Calculated properties

According to DFT-r2SCAN, Sr3Sm2UN6 [C2/m] has an electron effective mass at 13° from c* of 2.1 m₀, an electron effective mass along b of 2.2 m₀ and an effective electron mass at 13° to the a direction of 2.3 m₀.
According to r²SCAN+rVV10, monoclinic ILi3Te [P2_1/m, no. 11] has an electron effective mass along b of 0.38 m₀, an effective mass m_n* for electrons 13° away from [101] of 0.44 m₀ and an effective mass m_n* for electrons 14° away from [10−1] of 0.55 m₀.
At the DFT-r2SCAN level, monoclinic HNdOSe [P2_1/m, no. 11] shows an electron effective mass along b of 0.86 m₀, a conduction-band effective mass normal to the (001) plane of 1.2 m₀ and an electron effective mass along the a axis of 1.2 m₀.
At the DFT-r2SCAN level, monoclinic Na2PdRh2Se6 [C2/m, no. 12] shows an effective mass of conduction electrons along a direction inclined 6° to the reciprocal lattice vector a* of 0.49 m₀, a m_e* at 6° from c of 0.53 m₀ and an electron effective mass along b of 0.55 m₀.
At the DFT-r2SCAN level, tetragonal magnesium orthotitanate shows an effective mass of electrons in the (001) plane of 11 m₀ and a m_e*[001] of 2.7 m₀.
At the DFT-r2SCAN level, Ca2AlTaO6 [I4/m] shows an effective mass of electrons in the (001) plane of 1.6 m₀ and a m_e*[001] of 1.0 m₀.
At the r²SCAN+rVV10 level, Cs2GeI2Br2 [I4/mmm] shows an effective mass of electrons in the (001) plane of 0.19 m₀ and a m_e*[001] of 6.2 m₀.
At the DFT-r2SCAN level, trigonal Ba2BeH6 [P-3m1, no. 164] shows an effective mass of electrons in the (001) plane of 0.73 m₀ and a m_e*[001] of 0.28 m₀.
According to r²SCAN+rVV10, monoclinic bismuth diselenide [C2/m, no. 12] has an effective mass m_n* for electrons 8° away from [10−1] of 0.13 m₀, an effective mass m_n* for electrons 3° away from [101] of 0.34 m₀ and an electron effective mass along b of 0.74 m₀.
At the DFT-r2SCAN level, monoclinic K5NbO5 [C2/c, no. 15] shows an effective mass of conduction electrons along a direction inclined 23° to the reciprocal lattice vector a* of 0.59 m₀, an electron effective mass along b of 0.60 m₀ and an effective mass m_n* for electrons 4° away from [10−1] of 0.66 m₀.
At the DFT-r2SCAN level, tetragonal Ge2O8ScTa [I-4m2, no. 119] shows an effective mass of electrons in the (001) plane of 1.5 m₀ and a m_e*[001] of 2.9 m₀.
At the r²SCAN+rVV10 level, trigonal BiCsGaH [P3m1, no. 156] shows an effective mass of electrons in the (001) plane of 0.015 m₀ and a m_e*[001] of 0.54 m₀.
According to DFT-r2SCAN, tetragonal ordered Rb0.5K0.5OsO4 [I-4m2, no. 119] has an effective mass of electrons in the (001) plane of 37 m₀ and a m_e*[001] of 6.2 m₀.
According to r²SCAN+rVV10, monoclinic C10H24N2NiO6 [C2, no. 5] has an electron effective mass along b of 13 m₀.
At the r²SCAN+rVV10 level, K3Pb2Cl8 [P-1] shows a m_e* at 4° from c of 8.6 m₀, an effective mass m_n* for electrons 3° away from [1−10] of 10 m₀ and an effective mass m_n* for electrons 3° away from [11−1] of 47 m₀.
At the DFT-r2SCAN level, Y3AmV4O16 [C222] shows an electron effective mass along the a axis of 26 m₀ and an electron effective mass along b of 31 m₀.
At the DFT-r2SCAN level, CeVO4F [C2/m] shows an electron effective mass along b of 31 m₀ and a m_e* at 20° from c of 43 m₀.
According to r²SCAN+rVV10, monoclinic tantalum pentoxide [C2/m, no. 12] has a m_e*[001] of 0.29 m₀, an electron effective mass along b of 0.39 m₀ and an electron effective mass along the a axis of 31 m₀.
At the r²SCAN+rVV10 level, TiS2I2 [C2/m] shows an electron effective mass along b of 2.0 m₀, an effective mass m_n* for electrons 8° away from [101] of 2.6 m₀ and an effective mass m_n* for electrons 6° away from [10−1] of 8.8 m₀.
At the r²SCAN+rVV10 level, ZrW2O8 [C2/m] shows an effective electron mass at 2° to the a direction of 0.67 m₀, an electron effective mass along b of 0.96 m₀ and an electron effective mass at 2° from c* of 9.1 m₀.
According to r²SCAN+rVV10, orthorhombic Ba4BiOSb [Cmcm, no. 63] has an electron effective mass along the a axis of 0.18 m₀, a m_e*[001] of 0.18 m₀ and an electron effective mass along b of 0.85 m₀.
According to DFT-r2SCAN, BaMgTaN3 [Cmcm] has an electron effective mass along the a axis of 0.29 m₀, a m_e*[001] of 0.40 m₀ and an electron effective mass along b of 2.6 m₀.
According to r²SCAN+rVV10, monoclinic F7TcTl3 [Cm, no. 8] has a m_e* at 2° from c of 26 m₀, an effective mass of conduction electrons along a direction inclined 2° to the reciprocal lattice vector a* of 29 m₀ and an electron effective mass along b of 33 m₀.
According to DFT-r2SCAN, monoclinic BLaS3 [C2/m, no. 12] has an effective electron mass at 4° to the a direction of 0.61 m₀, an electron effective mass along b of 1.2 m₀ and an electron effective mass at 4° from c* of 1.7 m₀.